Relaxed structures from a DFT study of an adatom of Fe on free-standing monolayer 2H-MoTe2

They can include metastable forms and reference structures, such as a clean host or a free molecule. Learned potentials proposed many of the starting structures, and made any amorphous part.

A slab (FeMo36Te72, charge -1, net moment 5 μB), relaxed in HSE06:
109
Lattice="21.0747 0 0 -10.5374 18.2512 0 0 0 20" pbc="T T F"
Te 3.52 2.034 7.425
Te 7.025 2.03 7.427
Te 10.537 2.027 7.418
Te 14.05 2.029 7.429
Te 17.554 2.033 7.427
Te -1.759 5.069 7.435
Te 1.758 5.069 7.434
Te 5.269 5.07 7.427
Te 8.781 5.071 7.419
Te 12.293 5.07 7.42
Te 15.805 5.07 7.429
Te -3.513 8.114 7.422
Te -0.001 8.108 7.427
Te 3.511 8.114 7.422
Te 7.024 8.113 7.417
Te 10.537 8.112 7.419
Te 14.05 8.112 7.418
Te -5.267 11.153 7.422
Te -1.756 11.154 7.424
Te 1.755 11.154 7.424
Te 5.266 11.154 7.422
Te 8.781 11.154 7.428
Te 12.292 11.154 7.427
Te -7.027 14.194 7.434
Te -3.516 14.198 7.426
Te 0 14.195 7.424
Te 3.515 14.198 7.428
Te 7.026 14.195 7.435
Te 10.537 14.186 7.425
Te -5.269 17.24 7.433
Te -1.755 17.237 7.422
Te 1.755 17.237 7.423
Te 5.269 17.241 7.435
Te -0.001 2.027 7.472
Te -8.783 17.239 7.473
Te 8.782 17.239 7.474
Mo 3.547 0.036 9.227
Mo 7.034 -0.001 9.21
Mo 10.537 0.003 9.206
Mo 14.04 -0.001 9.212
Mo 17.528 0.036 9.229
Mo 5.27 3.044 9.215
Mo 8.787 3.043 9.205
Mo 12.287 3.043 9.206
Mo 15.804 3.044 9.218
Mo 1.803 3.055 9.227
Mo 19.271 3.054 9.229
Mo -3.516 6.093 9.212
Mo 0 6.086 9.219
Mo 3.515 6.093 9.21
Mo 7.028 6.089 9.204
Mo 10.537 6.085 9.203
Mo 14.046 6.089 9.206
Mo -1.755 9.126 9.208
Mo 1.754 9.127 9.208
Mo 5.27 9.125 9.205
Mo 8.778 9.121 9.205
Mo 12.295 9.121 9.205
Mo 15.804 9.125 9.206
Mo -7.019 12.161 9.21
Mo -3.512 12.169 9.208
Mo -0.001 12.168 9.207
Mo 3.51 12.169 9.208
Mo 7.019 12.161 9.211
Mo 10.537 12.166 9.216
Mo -5.267 15.209 9.218
Mo -1.757 15.208 9.208
Mo 1.756 15.208 9.209
Mo 5.266 15.209 9.22
Mo 8.795 15.161 9.228
Mo 12.279 15.161 9.227
Mo 0 0.002 9.254
Te 3.539 2.044 11.026
Te 7.035 2.031 10.992
Te 10.537 2.029 10.992
Te 14.038 2.031 10.994
Te 17.535 2.045 11.028
Te 0 2.09 11.006
Te -1.768 5.091 11.003
Te 1.767 5.091 11.003
Te 5.276 5.079 10.992
Te 8.783 5.072 10.988
Te 12.29 5.072 10.989
Te 15.798 5.079 10.994
Te -3.515 8.119 10.994
Te 0 8.118 10.997
Te 3.515 8.119 10.993
Te 7.024 8.112 10.991
Te 10.537 8.109 10.988
Te 14.049 8.112 10.992
Te -5.264 11.148 10.993
Te 5.263 11.148 10.993
Te 8.777 11.143 10.992
Te 12.297 11.143 10.992
Te -1.755 11.155 10.992
Te 1.754 11.155 10.992
Te -7.013 14.176 11.003
Te -3.508 14.193 10.996
Te -0.001 14.194 10.992
Te 3.506 14.192 10.997
Te 7.013 14.176 11.004
Te 10.537 14.164 11.027
Te -8.728 17.207 11.003
Te -5.246 17.237 11.002
Te -1.75 17.237 10.993
Te 1.748 17.236 10.994
Te 5.245 17.237 11.005
Te 8.73 17.207 11.005
Fe 0.003 0.001 12.583

A slab (FeMo36Te72, charge -1, net moment 1 μB), relaxed in HSE06:
109
Lattice="21.0747 0 0 -10.5374 18.2512 0 0 0 20" pbc="T T F"
Te 3.482 2.024 7.642
Te 7.007 2.023 7.613
Te 10.547 2.024 7.594
Te 14.084 2.037 7.625
Te 17.586 2.095 7.604
Te -1.76 5.085 7.645
Te 1.755 5.077 7.625
Te 5.264 5.06 7.594
Te 8.783 5.059 7.586
Te 12.301 5.064 7.589
Te 15.81 5.082 7.607
Te -3.508 8.124 7.587
Te -0.005 8.114 7.592
Te 3.505 8.114 7.576
Te 7.024 8.103 7.585
Te 10.546 8.097 7.58
Te 14.063 8.103 7.587
Te -5.256 11.149 7.582
Te 5.254 11.146 7.578
Te 8.792 11.14 7.604
Te 12.318 11.128 7.607
Te -1.76 11.159 7.585
Te 1.744 11.152 7.584
Te 10.595 14.124 7.568
Te -7.019 14.181 7.609
Te -3.531 14.205 7.611
Te -0.01 14.201 7.589
Te 3.487 14.183 7.57
Te 7.009 14.172 7.614
Te -5.304 17.243 7.618
Te -1.766 17.24 7.59
Te 1.764 17.237 7.593
Te -0.015 2.063 7.68
Te 5.306 17.234 7.663
Te -8.881 17.237 7.797
Te 8.8 17.209 7.826
Mo 3.548 0.027 9.443
Mo 14.027 0.002 9.393
Mo 8.785 3.037 9.377
Mo 12.299 3.049 9.383
Mo 1.766 3.085 9.445
Mo 5.253 3.051 9.404
Mo 15.84 3.083 9.421
Mo -3.532 6.129 9.396
Mo 0.005 6.118 9.407
Mo 3.529 6.109 9.38
Mo 7.025 6.073 9.371
Mo 10.54 6.075 9.372
Mo 14.049 6.088 9.383
Mo -5.258 9.131 9.376
Mo -1.756 9.137 9.379
Mo 1.751 9.127 9.372
Mo 5.254 9.12 9.364
Mo 8.791 9.099 9.369
Mo 12.306 9.092 9.375
Mo -6.983 12.144 9.39
Mo 6.999 12.118 9.378
Mo 10.568 12.13 9.398
Mo -3.512 12.158 9.379
Mo -0.01 12.169 9.372
Mo 3.492 12.163 9.371
Mo 8.872 14.941 9.429
Mo 12.3 15.048 9.445
Mo 5.195 15.137 9.401
Mo -5.285 15.215 9.407
Mo -1.759 15.216 9.379
Mo 1.748 15.2 9.378
Mo -3.516 18.236 9.39
Mo -0.005 18.243 9.377
Mo 17.502 0.193 9.456
Mo -1.777 3.091 9.469
Mo -0.021 0.206 9.579
Te 7.021 8.106 11.147
Te 8.62 17.077 11.142
Te 3.525 2.048 11.222
Te 7.031 2.027 11.165
Te 10.542 2.023 11.161
Te 14.051 2.035 11.171
Te 1.791 5.149 11.192
Te 5.278 5.087 11.173
Te 8.783 5.065 11.158
Te 12.29 5.07 11.167
Te 15.793 5.112 11.191
Te -1.782 5.165 11.2
Te -3.513 8.148 11.178
Te 0.001 8.147 11.178
Te 3.515 8.132 11.164
Te 10.54 8.095 11.161
Te 14.059 8.109 11.167
Te -5.246 11.138 11.179
Te 5.246 11.132 11.16
Te 8.776 11.117 11.156
Te 12.325 11.106 11.166
Te -1.753 11.162 11.167
Te 1.745 11.153 11.157
Te -6.979 14.132 11.218
Te 6.972 14.113 11.19
Te -3.506 14.191 11.165
Te -0.009 14.194 11.162
Te 3.465 14.163 11.196
Te -8.708 17.142 11.206
Te -5.241 17.234 11.207
Te -1.75 17.235 11.171
Te 1.744 17.229 11.17
Te 5.232 17.218 11.169
Te 17.545 2.116 11.298
Te 10.587 14.071 11.283
Te 0.011 2.307 11.359
Fe 20.986 0.03 12.432

A slab (FeMo36Te72, charge -2, net moment 4 μB), relaxed in HSE06:
109
Lattice="21.0747 0 0 -10.5374 18.2512 0 0 0 20" pbc="T T F"
Te 10.555 14.111 7.538
Te 6.998 2.036 7.626
Te 10.535 2.024 7.608
Te 14.068 2.041 7.617
Te 3.494 2.089 7.592
Te 17.569 2.107 7.583
Te -1.75 5.08 7.639
Te 5.264 5.086 7.619
Te 8.776 5.072 7.597
Te 12.294 5.074 7.599
Te 15.808 5.092 7.618
Te -3.501 8.12 7.601
Te 0.005 8.108 7.616
Te 3.509 8.118 7.602
Te 7.02 8.119 7.61
Te 10.538 8.105 7.6
Te 14.058 8.118 7.602
Te -5.248 11.147 7.607
Te -1.744 11.145 7.603
Te 1.76 11.148 7.61
Te 8.784 11.141 7.622
Te 12.295 11.141 7.638
Te 5.264 11.159 7.607
Te -3.481 14.172 7.583
Te 0.004 14.192 7.61
Te 3.489 14.177 7.572
Te -1.762 17.23 7.597
Te 1.764 17.23 7.601
Te -0.008 1.99 7.745
Te 1.751 5.069 7.65
Te -7 14.17 7.653
Te 7.044 14.21 7.695
Te -5.295 17.225 7.674
Te 5.299 17.239 7.673
Te -8.78 17.183 7.815
Te 8.786 17.219 7.799
Mo 7.056 0.002 9.398
Mo 14.019 0.017 9.395
Mo 17.507 0.221 9.447
Mo 5.239 3.074 9.419
Mo 8.776 3.054 9.387
Mo 12.296 3.054 9.385
Mo 15.822 3.077 9.415
Mo -3.513 6.119 9.404
Mo -0.001 6.105 9.424
Mo 3.519 6.118 9.407
Mo 7.031 6.092 9.392
Mo 10.533 6.08 9.385
Mo 14.042 6.099 9.39
Mo -5.25 9.122 9.391
Mo -1.749 9.127 9.396
Mo 1.76 9.123 9.397
Mo 5.251 9.131 9.393
Mo 8.788 9.108 9.395
Mo 12.296 9.095 9.395
Mo -6.988 12.118 9.409
Mo 7.015 12.112 9.408
Mo -3.482 12.162 9.396
Mo 0.004 12.158 9.391
Mo 3.502 12.175 9.397
Mo 10.526 12.153 9.429
Mo -5.175 15.131 9.42
Mo 5.154 15.149 9.42
Mo -1.755 15.199 9.391
Mo 1.765 15.194 9.391
Mo -0.002 18.233 9.383
Mo 3.58 0.197 9.452
Mo 1.806 3.073 9.463
Mo 19.248 3.093 9.453
Mo 12.208 14.949 9.462
Mo 8.965 15.024 9.466
Mo 0.002 0.033 9.581
Te 7.027 2.036 11.173
Te 10.536 2.022 11.158
Te 14.041 2.042 11.176
Te -1.776 5.133 11.213
Te 1.774 5.127 11.211
Te 5.281 5.105 11.19
Te 8.783 5.071 11.176
Te 12.289 5.073 11.172
Te 15.792 5.109 11.184
Te -3.507 8.132 11.19
Te 0.004 8.135 11.196
Te 3.515 8.133 11.194
Te 7.019 8.116 11.174
Te 10.539 8.095 11.181
Te 14.059 8.114 11.179
Te -5.235 11.133 11.188
Te -1.74 11.148 11.184
Te 5.252 11.147 11.189
Te 8.769 11.114 11.197
Te 12.309 11.114 11.181
Te 1.755 11.151 11.179
Te -6.954 14.12 11.209
Te -3.455 14.162 11.221
Te 0.004 14.192 11.171
Te 3.462 14.167 11.234
Te 7.001 14.157 11.169
Te -8.594 17.099 11.179
Te 8.596 17.139 11.207
Te -5.225 17.222 11.172
Te -1.745 17.231 11.181
Te 1.749 17.232 11.175
Te 5.232 17.24 11.167
Te 3.54 2.112 11.303
Te 17.525 2.129 11.3
Te -0.012 2.179 11.292
Te 10.559 14.062 11.38
Fe 10.552 18.181 12.462

A slab (FeMo36Te72, charge -1, net moment 3 μB), relaxed in HSE06:
109
Lattice="21.0747 0 0 -10.5374 18.2512 0 0 0 20" pbc="T T F"
Te 7.005 2.046 7.632
Te 10.536 2.032 7.613
Te 14.065 2.048 7.626
Te 3.503 2.094 7.612
Te 17.568 2.092 7.606
Te 5.268 5.09 7.628
Te 8.779 5.08 7.607
Te 12.293 5.08 7.607
Te 15.806 5.091 7.624
Te -3.505 8.115 7.612
Te 0.002 8.102 7.626
Te 3.507 8.114 7.613
Te 7.022 8.123 7.619
Te 10.537 8.112 7.61
Te 14.053 8.123 7.613
Te -1.751 11.147 7.614
Te 1.758 11.148 7.618
Te 8.787 11.148 7.639
Te 12.288 11.148 7.642
Te -5.259 11.155 7.616
Te 5.264 11.157 7.618
Te 10.541 14.132 7.574
Te -3.492 14.181 7.594
Te 0.001 14.194 7.616
Te 3.496 14.183 7.592
Te -1.76 17.236 7.606
Te 1.759 17.236 7.607
Te -1.75 5.063 7.655
Te 1.751 5.06 7.661
Te -7.022 14.193 7.68
Te 7.034 14.2 7.694
Te -5.28 17.236 7.671
Te 5.278 17.241 7.668
Te 0 1.957 7.773
Te -8.769 17.211 7.824
Te 8.768 17.211 7.814
Mo 7.058 0.014 9.406
Mo 14.017 0.019 9.405
Mo 5.25 3.08 9.431
Mo 8.779 3.06 9.396
Mo 12.294 3.059 9.395
Mo 15.82 3.08 9.426
Mo -3.517 6.109 9.414
Mo -0.001 6.094 9.435
Mo 3.519 6.11 9.419
Mo 7.032 6.098 9.403
Mo 10.536 6.087 9.396
Mo 14.043 6.1 9.4
Mo -5.254 9.126 9.4
Mo -1.754 9.125 9.405
Mo 1.757 9.122 9.407
Mo 5.252 9.129 9.404
Mo 8.787 9.112 9.408
Mo 12.291 9.108 9.406
Mo 7.012 12.119 9.422
Mo 14.068 12.123 9.42
Mo -3.494 12.168 9.404
Mo 0 12.161 9.399
Mo 3.503 12.173 9.406
Mo 10.535 12.162 9.446
Mo -5.182 15.158 9.431
Mo -1.758 15.203 9.399
Mo 1.761 15.201 9.399
Mo 5.177 15.168 9.431
Mo -0.001 18.242 9.39
Mo 3.596 0.186 9.466
Mo 17.482 0.187 9.462
Mo 1.796 3.06 9.478
Mo 19.272 3.064 9.472
Mo 8.911 15.043 9.488
Mo 12.189 15.026 9.485
Mo 10.529 18.232 9.61
Te 7.037 2.044 11.187
Te 10.537 2.029 11.17
Te 14.036 2.047 11.186
Te -1.777 5.123 11.223
Te 1.774 5.123 11.224
Te 5.286 5.11 11.204
Te 8.786 5.077 11.187
Te 12.289 5.078 11.184
Te 15.789 5.11 11.199
Te -3.511 8.13 11.199
Te 0 8.131 11.204
Te 3.512 8.131 11.204
Te 7.02 8.119 11.189
Te 10.539 8.1 11.194
Te 14.056 8.118 11.188
Te -5.244 11.139 11.197
Te 5.248 11.142 11.202
Te 8.771 11.118 11.209
Te 12.306 11.118 11.203
Te -1.747 11.151 11.19
Te 1.751 11.153 11.188
Te -6.97 14.133 11.209
Te 6.982 14.144 11.199
Te -3.463 14.17 11.227
Te 0.001 14.194 11.179
Te 3.466 14.174 11.231
Te -8.552 17.113 11.224
Te 8.559 17.127 11.219
Te -5.203 17.233 11.195
Te -1.741 17.236 11.187
Te 1.741 17.237 11.185
Te 5.204 17.241 11.194
Te 3.551 2.116 11.307
Te 17.52 2.117 11.301
Te -0.008 2.165 11.299
Te 10.543 14.082 11.38
Fe 10.545 18.146 12.426

A slab (FeMo36Te72, charge +1, net moment 3 μB), relaxed in rev-vdW-DF2:
109
Lattice="21.2289 0 0 -10.6145 18.3848 0 0 0 20" pbc="T T F"
Te 3.546 2.046 7.525
Te 7.078 2.046 7.518
Te 10.616 2.045 7.508
Te 14.154 2.046 7.518
Te 17.686 2.046 7.524
Te -1.777 5.104 7.527
Te 1.774 5.104 7.525
Te 5.311 5.104 7.518
Te 8.847 5.108 7.506
Te 12.381 5.108 7.505
Te 15.917 5.106 7.517
Te -3.541 8.171 7.51
Te 0 8.161 7.52
Te 3.54 8.169 7.51
Te 7.078 8.17 7.507
Te 10.613 8.17 7.504
Te 14.149 8.171 7.509
Te -5.306 11.232 7.51
Te -1.769 11.232 7.513
Te 1.77 11.233 7.511
Te 5.307 11.234 7.507
Te 8.848 11.235 7.517
Te 12.381 11.234 7.517
Te -7.077 14.294 7.527
Te -3.542 14.302 7.52
Te 0.001 14.299 7.511
Te 3.545 14.304 7.519
Te 7.083 14.296 7.524
Te 10.618 14.292 7.523
Te -5.302 17.369 7.526
Te -1.765 17.365 7.51
Te 1.77 17.365 7.509
Te 5.308 17.369 7.524
Te 0.001 2.045 7.568
Te -8.838 17.36 7.569
Te 8.845 17.362 7.567
Mo 7.09 0.004 9.329
Mo 10.618 0.003 9.32
Mo 14.145 0.002 9.328
Mo 5.312 3.065 9.338
Mo 8.85 3.069 9.321
Mo 12.381 3.07 9.321
Mo 15.921 3.066 9.337
Mo 0 6.117 9.336
Mo 3.545 6.133 9.329
Mo 7.082 6.13 9.321
Mo 10.614 6.13 9.317
Mo 14.145 6.129 9.321
Mo 17.681 6.136 9.328
Mo -1.772 9.188 9.324
Mo 1.773 9.19 9.323
Mo 5.31 9.192 9.319
Mo 8.847 9.187 9.32
Mo 12.379 9.188 9.321
Mo 15.92 9.191 9.321
Mo -7.071 12.245 9.328
Mo 7.072 12.247 9.327
Mo -3.54 12.253 9.324
Mo 0.002 12.256 9.322
Mo 3.541 12.253 9.322
Mo 10.615 12.255 9.336
Mo -5.311 15.325 9.337
Mo -1.766 15.324 9.324
Mo 1.768 15.325 9.323
Mo 5.317 15.326 9.335
Mo 0.003 -0.001 9.365
Mo 3.567 0.024 9.355
Mo 17.667 0.025 9.354
Mo 1.804 3.074 9.354
Mo 19.425 3.072 9.354
Mo 8.858 15.284 9.353
Mo 12.378 15.284 9.355
Te 7.094 2.048 11.14
Te 10.616 2.046 11.132
Te 14.138 2.048 11.137
Te 0.002 2.115 11.141
Te 5.32 5.118 11.139
Te 8.85 5.11 11.132
Te 12.378 5.11 11.133
Te 15.908 5.119 11.139
Te -3.544 8.179 11.138
Te 0.001 8.174 11.136
Te 3.545 8.179 11.136
Te 7.078 8.171 11.132
Te 10.613 8.167 11.133
Te 14.148 8.17 11.132
Te -5.301 11.225 11.138
Te -1.767 11.234 11.133
Te 1.769 11.234 11.133
Te 5.302 11.227 11.136
Te 8.841 11.221 11.136
Te 12.387 11.22 11.138
Te -3.531 14.296 11.136
Te 0.002 14.297 11.133
Te 3.534 14.297 11.133
Te 7.061 14.269 11.149
Te -8.778 17.326 11.142
Te 8.784 17.325 11.142
Te -1.756 17.364 11.137
Te 1.761 17.363 11.137
Te 3.566 2.057 11.169
Te 17.666 2.058 11.17
Te -1.789 5.136 11.15
Te 1.786 5.136 11.152
Te -7.056 14.267 11.151
Te 10.617 14.268 11.17
Te -5.269 17.365 11.151
Te 5.274 17.363 11.151
Fe 0.002 0.001 12.496

A slab (FeMo36Te72, net moment 2 μB), relaxed in rev-vdW-DF2:
109
Lattice="21.2289 0 0 -10.6145 18.3848 0 0 0 20" pbc="T T F"
Te 3.532 2.039 7.726
Te 7.067 2.045 7.693
Te 10.615 2.045 7.676
Te 14.163 2.045 7.694
Te 17.698 2.039 7.726
Te -1.767 5.092 7.712
Te 1.768 5.093 7.712
Te 5.305 5.098 7.693
Te 8.845 5.107 7.675
Te 12.385 5.107 7.674
Te 15.925 5.098 7.693
Te -3.537 8.169 7.674
Te 0.001 8.16 7.688
Te 3.538 8.169 7.674
Te 7.078 8.171 7.676
Te 10.615 8.172 7.674
Te 14.152 8.17 7.676
Te -5.308 11.237 7.674
Te -1.77 11.235 7.674
Te 1.771 11.235 7.673
Te 5.309 11.237 7.673
Te 8.853 11.242 7.694
Te 12.377 11.243 7.694
Te -7.088 14.308 7.712
Te -3.548 14.305 7.688
Te 0 14.301 7.673
Te 3.549 14.306 7.688
Te 7.089 14.308 7.712
Te 10.615 14.307 7.725
Te -5.32 17.369 7.712
Te -1.771 17.365 7.674
Te 1.772 17.365 7.674
Te 5.321 17.369 7.712
Te 0.001 2.002 7.835
Te -8.88 17.384 7.836
Te 8.881 17.384 7.835
Mo 7.093 -0.002 9.499
Mo 10.615 -0.001 9.483
Mo 5.307 3.064 9.521
Mo 8.849 3.068 9.488
Mo 12.38 3.068 9.488
Mo 15.923 3.064 9.521
Mo -3.544 6.144 9.499
Mo 0.001 6.13 9.517
Mo 3.545 6.144 9.499
Mo 7.081 6.13 9.488
Mo 10.615 6.129 9.484
Mo 14.149 6.129 9.489
Mo -5.304 9.194 9.483
Mo -1.772 9.195 9.486
Mo 1.772 9.195 9.486
Mo 5.307 9.194 9.483
Mo 8.847 9.188 9.488
Mo 12.383 9.188 9.489
Mo -7.065 12.244 9.499
Mo 7.066 12.244 9.498
Mo -3.538 12.253 9.486
Mo 0.001 12.257 9.481
Mo 3.538 12.253 9.486
Mo 10.615 12.258 9.521
Mo -5.306 15.32 9.517
Mo -1.765 15.322 9.486
Mo 1.766 15.323 9.486
Mo 5.307 15.321 9.516
Mo 3.522 18.382 9.498
Mo 3.579 0.029 9.558
Mo 17.651 0.028 9.557
Mo 1.814 3.086 9.557
Mo 19.416 3.085 9.558
Mo 8.85 15.272 9.557
Mo 12.379 15.272 9.558
Mo 0 0 9.695
Te 7.096 2.045 11.309
Te 10.615 2.042 11.295
Te 14.134 2.045 11.309
Te 5.319 5.123 11.309
Te 8.85 5.11 11.297
Te 12.38 5.11 11.297
Te 15.911 5.122 11.309
Te -1.794 5.161 11.334
Te 1.795 5.161 11.334
Te -3.542 8.188 11.303
Te 0.001 8.19 11.304
Te 3.543 8.188 11.302
Te 7.076 8.172 11.295
Te 10.615 8.166 11.297
Te 14.154 8.172 11.295
Te -5.295 11.223 11.303
Te -1.765 11.237 11.294
Te 1.766 11.237 11.295
Te 5.296 11.223 11.303
Te 8.838 11.218 11.309
Te 12.392 11.218 11.309
Te -7.042 14.25 11.334
Te -3.522 14.29 11.304
Te 0.001 14.296 11.295
Te 3.523 14.29 11.303
Te 7.043 14.25 11.334
Te -5.247 17.359 11.334
Te -1.752 17.359 11.302
Te 1.753 17.359 11.302
Te 5.248 17.359 11.334
Te 3.566 2.059 11.37
Te 17.664 2.059 11.37
Te 10.615 14.268 11.371
Te 0.001 2.261 11.466
Te -8.656 17.255 11.467
Te 8.658 17.254 11.466
Fe 0 0.001 12.327

A slab (FeMo36Te72, charge -1, net moment 3 μB), relaxed in r2SCAN+rVV10:
109
Lattice="21.2375 0 0 -10.6187 18.3922 0 0 0 20" pbc="T T F"
Te -0.019 2.035 7.54
Te 3.528 2.037 7.515
Te 7.072 2.042 7.504
Te 10.621 2.043 7.498
Te 14.168 2.057 7.508
Te 17.684 2.104 7.455
Te -1.77 5.119 7.514
Te 1.767 5.105 7.508
Te 5.305 5.104 7.504
Te 8.848 5.108 7.496
Te 12.39 5.114 7.492
Te 15.927 5.13 7.5
Te -3.533 8.185 7.492
Te 0.001 8.175 7.499
Te 3.539 8.175 7.498
Te 7.08 8.177 7.498
Te 10.624 8.173 7.492
Te 14.168 8.18 7.491
Te -5.297 11.24 7.492
Te -1.767 11.242 7.497
Te 1.769 11.239 7.5
Te 5.31 11.244 7.5
Te 8.865 11.241 7.508
Te 12.406 11.228 7.5
Te -7.071 14.3 7.514
Te -3.538 14.306 7.499
Te -0.001 14.305 7.5
Te 3.526 14.297 7.485
Te 7.084 14.309 7.528
Te 10.664 14.263 7.455
Te -8.866 17.359 7.54
Te -5.314 17.37 7.508
Te -1.77 17.37 7.499
Te 1.774 17.369 7.501
Te 5.315 17.372 7.528
Te 8.807 17.346 7.599
Mo 0.011 0.006 9.329
Mo 3.555 0.006 9.313
Mo 10.617 -0.001 9.29
Mo 14.144 0.013 9.295
Mo 17.628 0.172 9.31
Mo 1.782 3.077 9.313
Mo 5.304 3.063 9.301
Mo 8.849 3.065 9.29
Mo 12.387 3.077 9.289
Mo 15.944 3.097 9.3
Mo 19.409 3.08 9.308
Mo 0.006 6.142 9.303
Mo 3.538 6.135 9.295
Mo 7.079 6.131 9.29
Mo 10.621 6.132 9.287
Mo 14.154 6.145 9.288
Mo -3.544 6.158 9.294
Mo -5.3 9.202 9.289
Mo -1.767 9.2 9.292
Mo 1.768 9.195 9.293
Mo 5.308 9.196 9.29
Mo 8.859 9.188 9.289
Mo 12.4 9.185 9.288
Mo -7.058 12.244 9.294
Mo 7.082 12.242 9.295
Mo -3.535 12.262 9.292
Mo -0.002 12.26 9.292
Mo 3.531 12.267 9.294
Mo 10.655 12.26 9.3
Mo 8.963 15.18 9.31
Mo -5.297 15.326 9.303
Mo -1.771 15.325 9.293
Mo 1.77 15.316 9.294
Mo 5.256 15.296 9.305
Mo 12.371 15.269 9.308
Mo -3.537 18.389 9.295
Te 8.757 17.317 11.032
Te 3.545 2.047 11.109
Te 7.084 2.044 11.086
Te 10.622 2.045 11.081
Te -0.02 2.096 11.112
Te 14.158 2.059 11.081
Te -1.78 5.138 11.089
Te 1.776 5.128 11.099
Te 5.312 5.113 11.086
Te 8.851 5.11 11.08
Te 12.388 5.116 11.083
Te 15.92 5.139 11.087
Te -3.536 8.189 11.091
Te 0.001 8.185 11.092
Te 3.542 8.18 11.086
Te 7.082 8.177 11.081
Te 10.624 8.17 11.083
Te 14.167 8.179 11.085
Te -5.295 11.235 11.091
Te -1.767 11.242 11.087
Te 1.768 11.239 11.085
Te 5.308 11.239 11.084
Te 8.862 11.231 11.08
Te 12.41 11.218 11.087
Te -7.059 14.282 11.089
Te -3.53 14.301 11.092
Te -0.002 14.304 11.085
Te 3.517 14.292 11.111
Te 7.073 14.288 11.079
Te -8.814 17.326 11.111
Te -5.29 17.366 11.099
Te -1.764 17.37 11.086
Te 1.769 17.37 11.084
Te 5.291 17.374 11.079
Te 17.67 2.116 11.165
Te 10.667 14.244 11.165
Fe 10.569 18.363 12.545

A slab (FeMo36Te72, charge -1, net moment 1 μB), relaxed in rev-vdW-DF2:
109
Lattice="21.2289 0 0 -10.6145 18.3848 0 0 0 20" pbc="T T F"
Te 3.515 2.03 7.735
Te 7.057 2.038 7.699
Te 10.61 2.039 7.684
Te 14.162 2.04 7.706
Te 17.691 2.041 7.714
Te -1.769 5.098 7.714
Te 1.761 5.098 7.712
Te 5.294 5.093 7.699
Te 8.838 5.102 7.685
Te 12.381 5.103 7.679
Te 15.923 5.099 7.693
Te -3.536 8.172 7.676
Te 0 8.166 7.69
Te 3.534 8.173 7.682
Te 7.071 8.169 7.684
Te 10.61 8.17 7.679
Te 14.151 8.169 7.683
Te -5.305 11.236 7.676
Te -1.767 11.237 7.681
Te 1.77 11.237 7.681
Te 5.306 11.237 7.681
Te 8.848 11.244 7.706
Te 12.378 11.24 7.693
Te -7.084 14.304 7.714
Te -3.543 14.302 7.689
Te 0.002 14.3 7.681
Te 3.55 14.306 7.703
Te 7.083 14.308 7.708
Te 10.614 14.3 7.714
Te -5.32 17.361 7.711
Te -1.77 17.359 7.682
Te 1.771 17.361 7.681
Te 5.319 17.365 7.707
Te -0.011 2.019 7.799
Te -8.873 17.366 7.799
Te 8.904 17.397 7.871
Mo 3.567 -0.001 9.55
Mo 5.297 3.058 9.523
Mo 8.841 3.06 9.494
Mo 12.375 3.066 9.493
Mo 15.929 3.07 9.521
Mo 0 6.141 9.517
Mo 3.538 6.147 9.502
Mo 7.071 6.126 9.494
Mo 10.613 6.127 9.488
Mo 14.147 6.125 9.491
Mo -3.55 6.15 9.499
Mo -5.301 9.196 9.485
Mo -1.771 9.197 9.491
Mo 1.767 9.2 9.493
Mo 5.302 9.196 9.491
Mo 8.843 9.183 9.493
Mo 12.378 9.189 9.491
Mo -7.063 12.235 9.498
Mo 3.537 12.249 9.496
Mo -3.536 12.253 9.491
Mo 0.002 12.258 9.49
Mo 7.055 12.251 9.504
Mo 10.624 12.259 9.521
Mo -5.297 15.315 9.517
Mo -1.765 15.316 9.493
Mo 1.762 15.323 9.496
Mo 5.314 15.326 9.523
Mo -3.523 18.375 9.502
Mo 0.001 18.378 9.491
Mo 3.524 18.368 9.505
Mo 17.626 0.046 9.553
Mo 1.783 3.092 9.551
Mo 19.405 3.082 9.551
Mo 8.854 15.24 9.553
Mo 12.371 15.265 9.55
Mo 0.079 0.046 9.672
Te 7.08 2.037 11.312
Te 10.61 2.039 11.3
Te 14.14 2.042 11.306
Te 5.305 5.113 11.312
Te 8.843 5.105 11.298
Te 12.378 5.107 11.301
Te 15.912 5.122 11.312
Te -1.796 5.156 11.325
Te 1.785 5.153 11.333
Te -3.542 8.187 11.305
Te -0.002 8.19 11.31
Te 3.538 8.187 11.307
Te 7.071 8.169 11.3
Te 10.612 8.166 11.301
Te 14.153 8.171 11.292
Te -5.295 11.223 11.305
Te -1.766 11.237 11.299
Te 1.765 11.238 11.304
Te 5.296 11.225 11.311
Te 8.838 11.224 11.306
Te 12.392 11.219 11.312
Te -7.047 14.251 11.325
Te -3.523 14.288 11.31
Te 0 14.295 11.304
Te 3.528 14.293 11.306
Te 7.05 14.26 11.343
Te -5.26 17.354 11.332
Te -1.756 17.355 11.307
Te 1.754 17.358 11.311
Te 5.26 17.36 11.344
Te 3.538 2.043 11.357
Te 17.665 2.058 11.376
Te 10.615 14.269 11.376
Te 8.709 17.284 11.427
Te -0.021 2.243 11.475
Te -8.682 17.245 11.476
Fe 0.027 0.015 12.324
